At the DFT (r2SCAN) level, the ZnGdGe(10-14) surface [P63/mmc, #194] shows a vacuum work function of 3.85 eV.